Calculated properties

RbY2CuS4 (Cmcm) was studied in r2SCAN+rVV10, where its net spin moment equals 0.00 μB/atom.
Within r2SCAN+rVV10, K2AcClF4 (P4/mmm) is found to have a calculated direct band gap of 5.71 eV.
Within r2SCAN+D4, HgCdO2 (C2/m) is found to have an ε(0) of 9.5.
Mg2Pd5Zn3 (P4/mmm) was studied in r2SCAN, where its enthalpy of formation equals -0.64 eV atom⁻¹.
Na2MgSnTe4 (Pmn2_1) was studied in the Wannier-Mott model (on r2SCAN's masses and permittivity), where its Wannier exciton Bohr radius aX equals 11.6 Å and its exciton binding energy in the hydrogenic Wannier model equals 0.122 eV.
Within optB88-vdW, IrTeI (P21/m) is found to have an enthalpy of formation of -0.15 eV atom⁻¹.
Within r2SCAN, AuAlGeSe4 (I-4) is found to have a net spin moment of 0.00 μB/atom.
Within TASK, Ag2HgI3Cl (P1) is found to have a calculated smallest vertical gap minus fundamental gap at the TASK level of 0.00 eV.
Co2NiAl4 (P4/mmm) was studied in r2SCAN (remark: the magnetic order is undecided), where its net spin moment equals 0.16 μB/atom.
Within r2SCAN+rVV10, HgZnGeSe4 (I-4) is found to have a density ρ of 6.00 g/cm³ and an atomisation energy per atom of 2.90 eV atom⁻¹.
Within r2SCAN+rVV10, LaBe2 (P6/mmm) is found to have a net spin moment of 0.44 μB/atom.
Within r2SCAN, Cu2BeSiSe4 (I-42m) is found to have a shear modulus G of 36.5 GPa and a modulus of elasticity of 94.4 GPa.
Within r2SCAN, for the best-conducting or the mean polarisation, Sc2C (P-3m1) (remark: above a zero of ε1 at 1.51 eV that is too damped to count) is found to have a lowest plasmon energy (best-conducting or mean polarization) of 12.35 eV.
Ca2InNbO6 (P2_1/c) was studied in r2SCAN, where its larger of the average electron and hole effective masses equals 4.56 m0 and its heavier-to-lighter carrier mean effective mass ratio equals 4.40.
Na2ThF6 (P321) was studied in DD-r2SCANH with spin-orbit coupling, where its calculated VBM–CBM gap equals 12.26 eV.
Mg2GeSe4 (Pnma) was studied in r2SCAN, where its density ρ equals 4.32 g/cm³, its E_hull (compound itself excluded from the hull) equals -15 meV atom⁻¹ and its atomisation energy per atom equals 3.48 eV atom⁻¹.